First-principles data

compound, space group, case, method, result
monoclinic BaGeSe3, #4, non-spin-polarized, r2SCAN+rVV10, formation energy from the elements -1.20 eV/atom
NaMg4Tl4Pb, P4/m, -, GGA-PBEsol, average linear CTE at 300 K from full quasi-harmonic PBEsol calculations 35.3 10⁻⁶/K; fraction of the positive thermal expansion canceled by negative-Grüneisen modes at 300 K (PBEsol) 0.0 %; PBEsol adiabatic pressure derivative of temperature (∂T/∂p)_S at 300 K 15.4 K/GPa
orthorhombic KGeBrCl2, #33, -, HSE, theoretical minimum direct band gap 3.02 eV
cubic InPdMg, #216, -, GGA-PBEsol, volumetric mass density 6.55 g/cm^3; DOS(EF) 0.46 per eV per atom
trigonal AcSr2N2Cl, #164, -, "r2SCAN, of the electrons alone, at long wavelengths", optical refractive index 2.308; birefringence δ 0.171
hexagonal LuCsI3, #194, -, "r2SCAN+rVV10, from the optical spectrum", intraband plasma energy ħω_p 2.19 eV
Sr2InSbO6, P21/c, -, "r2SCAN, averaged at 300 K", mean hole effective mass mh* 2.40 m₀
KW2O6, Fd-3m, -, r²SCAN, total magnetic moment per atom 0.11 μB/atom
CaLaGaO4, Cmc21, -, HSE, theoretical band gap Eg 5.43 eV
chalcopyrite BeSiAs2, -, temperature: 300, r²SCAN, "maximum directional lattice thermal conductivity at 300 K from the Boltzmann transport equation with r2SCAN 125.09 W m⁻¹ K⁻¹; lattice contribution to the thermal conductivity at 300 K (directional average, single isotope per element, r2SCAN + BTE) 125.24 W m⁻¹ K⁻¹; Γ_4ph/Γ_total of heat-carrying phonons at 300 K (r2SCAN, BTE) 14 %; phonon mean free path at which the normalized cumulative κL reaches 0.5 (BTE with r2SCAN, T = 300 K) 379.5 nm; κ_lat along the a axis at 300 K from the phonon Boltzmann equation in r2SCAN 123.52 W m⁻¹ K⁻¹; b-axis lattice thermal conductivity at 300 K from the Boltzmann transport equation with r2SCAN 123.52 W m⁻¹ K⁻¹"
AlTaO4, P2/c, temperature: 300, r²SCAN, "maximum directional lattice thermal conductivity at 300 K from the Boltzmann transport equation with r2SCAN 14.19 W m⁻¹ K⁻¹; lattice thermal conductivity along the least conductive direction at 300 K (BTE, r2SCAN) 7.94 W m⁻¹ K⁻¹; max-to-min anisotropy ratio of the phonon thermal conductivity at 300 K from r²SCAN BTE calculations 1.79; lattice contribution to the thermal conductivity at 300 K (directional average, single isotope per element, r2SCAN + BTE) 11.50 W m⁻¹ K⁻¹; average relative linewidth ⟨Γ/ω⟩ at 300 K from the r2SCAN phonon Boltzmann equation 1.3 %; off-diagonal fraction κOD/κL at 300 K (BTE, r2SCAN) 4 %"
monoclinic MgPbNa2O4, #10, -, r²SCAN, static relative permittivity εs entering the polaron model 10.6
trigonal Y2AsI2, #164, -, r2SCAN+rVV10, average volume per atom 31.6 Å3/atom
NiPtZn2, I4/mmm, -, r²SCAN, r2SCAN resistivity of a square wire of width 8 nm at 300 K 10.8 μΩ·cm
Ac2PBr, R-3m, -, r²SCAN, volumetric mass density 7.27 g/cm^3; ΔE vs. competing phases 18 meV per atom; cohesive energy of the solid 4.65 eV/atom; DOS(EF) 0.36 per eV per atom
orthorhombic AgLiBr2, #31, -, r²SCAN, total magnetic moment per atom 0.00 μB/atom